With HSE06, we obtain for Na2Zn2Si2O7 (Ama2, No. 40) a calculated band gap of 5.27 eV.
With HSE06, we obtain for Ho5CuS4 (C2/m, No. 12) (remark: 4f levels left out) a calculated band gap of 0.00 eV.
With DD-RSH-CAM with spin-orbit coupling, we obtain for Na2ZrS3 (C2/m, No. 12) a calculated band gap of 3.27 eV.
With DD-r2SCANH with spin-orbit coupling, we obtain for BaCeN2 (P63/mmc, No. 194) a calculated band gap of 1.54 eV.
With r2SCAN, we obtain for HfCoBe (Pnma, No. 62) a calculated band gap of 0.00 eV.
With r2SCAN0, we obtain for Sc3Al5O12 (Ia-3d, No. 230) a calculated band gap of 7.02 eV.
With HSE06, we obtain for C4N6 (Cmce, No. 64) a calculated band gap of 3.00 eV.
With r2SCAN+rVV10, we obtain for Y2ScN3 (P-3m1, No. 164) a calculated band gap of 0.42 eV.
Calculations on Th2Ta3Si4 (P21/c) with r2SCAN yield a calculated band gap of 0.00 eV.
With r2SCAN, we obtain for CaMg4Ag2 (I4/mmm) a calculated band gap of 0.00 eV.
Calculations on indium niobate (P2/c, No. 13) with HSE06 yield a calculated band gap of 4.86 eV.
Calculations on MgIn2Ge2 (P4/mbm, No. 127) with r2SCAN+rVV10 yield a calculated band gap of 0.00 eV.